## silicon (Si), (311)-oriented surface, H-capped slab of thickness 9.8 Å
DFT-LDA results
remark: doubtful: it includes the strain energy of another functional's geometry
excess energy per unit surface area vs. the bulk and free H2 molecules: 0.257 J m⁻²

## SnAuPt6 (#123), point defect Cu_Au, sublattice concentration 1/4
HSE06 hybrid DFT results
DOS within ~0.4 eV of EF: 0.689 states/eV per atom

## indium(I) selenide (In2Se), thin (001)-oriented layer, ~9 Å thick, outermost In replaced by Tl
WC results
DOS within ~0.2 eV of EF: 0.218 states/eV per atom

## HfWTe4 (#8)
rVV10 results
K0: 40 GPa

## ordered CdS0.6Te0.4 (#160), (11-20)-oriented surface, 6.4-Å-thick slab
HISS results
E_vac − E_VBM: 6.3 eV

## VInSe2 (#187), (11-20)-oriented surface, 9.8-Å-thick slab
r2SCAN meta-GGA results
⟨dNN⟩: 2.559 Å
extent of the slab's atomic coordinates along the surface normal: 8.805 Å
minimum interatomic distance: 2.338 Å

## VRuMo2O10 (P4), neutral Mo vacancy, 28-atom cell, from the pure elements
HSE06 hybrid DFT results
remark: doubtful: it includes the strain energy of another functional's geometry
ΔEf: 9.6 eV

## ordered ZrS0.4Se1.6 (#12), point defect V_S^{0}, 30-atom supercell, elemental reference states
optB88-vdW results
remark: doubtful: it includes the strain energy of another functional's geometry
ΔEf: 3.7 eV

## CdZn2Pd3Y3 (#38)
DFT (PBEsol) results
cell volume per atom: 20 Å³ per atom

## ordered Mg0.25Zn0.75Cu (#123), point defect V_Zn^{0} (site 3 of 3), 32-atom simulation cell
DFT (PBEsol) results
DOS within ~0.4 eV of EF: 0.267 states/eV per atom

## Sc4SiPS2 (#119), (100)-oriented surface, 5.2-Å-thick slab
r2SCAN meta-GGA results
workfunction: 3.5 eV

## Sb2STe2, point defect V_S^{0} (6-fold site) in a sheet, 40-atom simulation cell
DFT (PBEsol) results
remark: doubtful
E_vac − E_VBM: 4.8 eV